First-principles data

According to a collision-limit estimate on ωB97M-V//PBE0-D3(BJ) with Lindemann falloff, the gas-phase reaction SiO → O + Si (remark: not checked against measurements) has a lg(k_upper / s⁻¹) at 300 °C, 100 Pa of N2 of -65.5.
According to a collision-limit estimate on PBE0-D3(BJ) with Lindemann falloff, the gas-phase reaction NbBr4 → NbBr3 + Br (remark: not checked against measurements) has a lg(k_upper / s⁻¹) at 300 °C, 100 Pa of N2 of -14.5.
According to a collision-limit estimate on r2SCAN-D4//PBE0-D3(BJ) with Lindemann falloff, the gas-phase reaction BHF2 → BF2 + H (remark: not checked against measurements) has a lg(k_upper / s⁻¹) at 300 °C, 100 Pa of N2 of -27.0.
At the a collision-limit estimate on ωB97M-V//PBE0-D3(BJ) with Lindemann falloff level, the gas-phase reaction CH3CHCO → CH2CHCO + H (remark: not checked against measurements) shows a lg(k_upper / s⁻¹) at 300 °C, 100 Pa of N2 of -17.4.